Computed values

| crystal | symmetry | case | functional | remark | electron effective mass m* [m0] | expt. |
|---|---|---|---|---|---|---|
| half-Heusler LiZnP | - | pressure: 4 GPa | r2SCAN | - | 0.31 | - |
| wurtzite AlN | - | +2% (0001) biaxial strain | WC | - | 0.29 | - |
| O3-NaScO<sub>2</sub> | - | -1% (0001) biaxial strain | PBEsol | - | 1.07 | - |
| CaCd2P2 | P-3m1 | - | PBE | - | 0.12 | - |
| TiNiGe | F-43m | on the lattice of TiPtGe | PBEsol | - | 1.01 | - |
| CdPbSnSe3 | P3m1 | - | LAK | doubtful | 0.32 | - |
| B3 ZnO | - | under uniaxial strain of +2.4% in the [110] direction | LDA | - | 0.12 | unstrained ZnO (wurtzite, P63mc): electron mass 0.275 m_e (6 K, cyclotron resonance) |
| rock-salt LiCl | Fm-3m | +1.2% biaxial strain in the (001) plane | PBEsol | - | 0.46 | - |
| cristobalite-type BPO<sub>4</sub> | - | - | WC | - | 0.86 | - |
| BAl2As2Sb | I-4m2 | - | PBE | doubtful: the gap is so narrow that the bands may be inverted | 0.21 | - |
| B1 SrTe | - | +1.6% (001) biaxial strain | LDA (VWN) | doubtful | 0.35 | - |
| zinc-blende SiGe | F-43m | at 0.5 GPa | LDA | - | 0.26 | - |
| Al2BP3 | I-4m2 | +1% uniaxial strain along [100] | optB86b-vdW | - | 0.34 | - |
| 3C-SiC | No. 216 | under uniaxial strain of +1% in the [110] direction | PBE+D3 | doubtful | 0.30 | unstrained SiC (3C, F-43m): electron mass 0.32 m_e (conductivity) |
| Li3Sb | Fm-3m | +1.8% shear strain between [001] and [110] | PBEsol+D3(BJ) | doubtful: differences from other cells or methods may come from unequal k-meshes, smearings or other settings | 0.37 | - |
| BeZnS<sub>2</sub> (beryllium zinc sulfide) | No. 115 | under uniaxial strain of -2.4% in the [001] direction | PBE | - | 0.43 | - |
| TlScSe2 | I4/mcm | - | r2SCAN | - | 0.40 | - |
| ordered NaBr<sub>0.5</sub>Cl<sub>0.5</sub> | No. 123 | - | rSCAN | - | 0.36 | - |
| ordered AlAs<sub>0.5</sub>Sb<sub>0.5</sub> | No. 115 | pressure: 1 GPa | r2SCAN | - | 0.20 | - |
| ScAlN2 | P4/mmm | +2.4% uniaxial strain along [110] | LDA | - | 0.20 | - |
| HfSiC2 | R3m | +2% uniaxial strain along [0001] | rSCAN | - | 0.62 | - |
| Sr<sub>2</sub>ZnP<sub>2</sub> (strontium zinc phosphide) | No. 139 | - | r2SCAN | - | 0.46 | - |
| rock-salt BaSe | No. 225 | under uniaxial strain of -1.5% in the [110] direction | vdW-DF-C09 | doubtful | 0.36 | - |
| ordered NaBr<sub>0.25</sub>Cl<sub>0.75</sub> | No. 221 | - | PBEsol | - | 0.37 | - |